DFT results

crystal & symmetry & system & theory & theoretical VBM–CBM gap [eV] & lab value \\
\hline
α-quartz GeO2 & P3121 & - & DFT (PBEsol) & 3.4 & band gap 6.6 eV (hexagonal, quartz type) \\
MoMn2Al5 & I4/mmm & -4.5% uniaxial strain along [100] & DFT-LDA & 0.0 & - \\